ordered Hf₀.₇₅Ti₀.₂₅O₂ (C2/m, #12), -0.8% biaxial strain in the (001) plane
functional: r²SCAN
longest O bond length in the first coordination shell: 2.093 Å
strain along the (001) plane normal: 0.969 %

Ta₂O₅ (Cmmm, #65), +3.6% biaxial strain in the (100) plane
functional: HSE
longest O bond length in the first coordination shell: 2.301 Å
strain along the (100) plane normal: -2.413 %

CoPt₃O₆ (Cmmm, #65), at 4 GPa
functional: HSE
remark: not the ground state
longest O bond length in the first coordination shell: 2.157 Å
(V − V_0)/V_0: -1.663 %

β-V2O5 (P21/m), -1.2% uniaxial strain along [100]
functional: r2SCAN+D3(BJ)
longest O bond length in the first coordination shell: 1.871 Å
⟨ε_⊥⟩: 0.269 %

CuCrO2 (Cmcm), at 6 GPa
functional: GGA-PBEsol
longest O bond length in the first coordination shell: 1.952 Å
(V − V_0)/V_0: -4.020 %

C2BrNO (P-1), at 4.5 GPa
functional: HSE06+D3
longest O bond length in the first coordination shell: 1.193 Å
(V − V_0)/V_0: -26.73 %

HfO2 (Pca21), -1.5% uniaxial strain along [001]
functional: r²SCAN
longest O bond length in the first coordination shell: 2.223 Å
⟨ε_⊥⟩: 0.332 %

V₃GaO₈ (Cm, #8), -3.6% uniaxial strain along [010]
functional: r²SCAN
longest O bond length in the first coordination shell: 2.221 Å
⟨ε_⊥⟩: 1.832 %

ordered Mg₀.₅Zn₀.₅O (Cmmm, #65)
functional: r²SCAN
longest O bond length in the first coordination shell: 2.010 Å

HOF (P2₁2₁2₁, #19), at 2 GPa
functional: HSE06+D3
longest O bond length in the first coordination shell: 0.993 Å
(V − V_0)/V_0: -11.89 %

ordered W₀.₅Mo₀.₅O₂ (Cmmm, #65)
functional: r²SCAN
longest O bond length in the first coordination shell: 2.051 Å

NaO₃ (P2₁, #4), -1% uniaxial strain along [001]
functional: r²SCAN
longest O bond length in the first coordination shell: 1.352 Å
⟨ε_⊥⟩: 0.452 %

WAlO4 (Cmmm)
functional: r²SCAN
longest O bond length in the first coordination shell: 2.006 Å

HfSnO₄ (Cmmm, #65), -1.5% biaxial strain in the (100) plane
functional: r²SCAN
remark: doubtful: two programs disagree under PBEsol
longest O bond length in the first coordination shell: 2.072 Å

AgSeO₃ (P2₁/m, #11), +1.5% biaxial strain in the (001) plane
functional: HSE
longest O bond length in the first coordination shell: 1.891 Å
strain along the (001) plane normal: -0.824 %

MgBi₄O₈ (P1̄, #2), -2% biaxial strain in the (001) plane
functional: HSE
longest O bond length in the first coordination shell: 2.377 Å
strain along the (001) plane normal: 1.359 %

Ca₂MgO₃ (Immm, #71), at 1.5 GPa
functional: r²SCAN
longest O bond length in the first coordination shell: 2.405 Å
(V − V_0)/V_0: -1.145 %

ScVO₄ (P2/c, #13), at 12 GPa
functional: r²SCAN
longest O bond length in the first coordination shell: 1.847 Å
(V − V_0)/V_0: -6.159 %

Cs₂OsO₂F₄ (C2/m, #12), -2.4% uniaxial strain along [001]
functional: r²SCAN
longest O bond length in the first coordination shell: 1.737 Å
⟨ε_⊥⟩: 0.608 %

AlNbO4 (P2/c), +2% biaxial strain in the (100) plane
functional: r²SCAN
longest O bond length in the first coordination shell: 2.154 Å
strain along the (100) plane normal: -1.844 %

brownmillerite Sr₂In₂O₅ (Ima2, #46), +1.6% uniaxial strain along [100]
functional: r²SCAN
longest O bond length in the first coordination shell: 2.672 Å
⟨ε_⊥⟩: -0.530 %

CaGeO₃ perovskite (Pnma, #62), +0.5% uniaxial strain along [001]
functional: r²SCAN
longest O bond length in the first coordination shell: 1.908 Å
⟨ε_⊥⟩: -0.137 %

LiO₂Cl (Cmcm, #63), at 2 GPa
functional: HSE06+D3
longest O bond length in the first coordination shell: 1.541 Å
(V − V_0)/V_0: -8.005 %

CsO (Cmce, #64)
functional: r²SCAN
longest O bond length in the first coordination shell: 1.494 Å

CuAgAl₂C₂O₂Cl₈ (P1, #1), -1.5% uniaxial strain along [010]
functional: r2SCAN+D3(BJ)
longest O bond length in the first coordination shell: 1.131 Å
⟨ε_⊥⟩: 0.416 %

CuNbO3 (C2/m), +2.4% biaxial strain in the (001) plane
functional: r²SCAN
longest O bond length in the first coordination shell: 2.099 Å
strain along the (001) plane normal: -0.713 %

GaNbO₄ (C2/m, #12), +1.5% biaxial strain in the (001) plane
functional: r²SCAN
longest O bond length in the first coordination shell: 2.196 Å
strain along the (001) plane normal: -1.028 %

Li₂SnO₃ (Cmmm, #65), +2.4% uniaxial strain along [100]
functional: HSE
longest O bond length in the first coordination shell: 2.126 Å
⟨ε_⊥⟩: -0.690 %

AuBiOTe (Cmme, #67), at 3 GPa
functional: HSE
longest O bond length in the first coordination shell: 2.349 Å
(V − V_0)/V_0: -3.500 %

Ba₂SrO₃ (Cmcm, #63), at 3 GPa
functional: r²SCAN
longest O bond length in the first coordination shell: 2.770 Å
(V − V_0)/V_0: -3.505 %

N₂O (Pnma, #62)
functional: HSE06+D3
longest O bond length in the first coordination shell: 1.187 Å

Ag₂CO₃ (P2₁/m, #11), at 12 GPa
functional: r²SCAN
longest O bond length in the first coordination shell: 1.298 Å
(V − V_0)/V_0: -13.44 %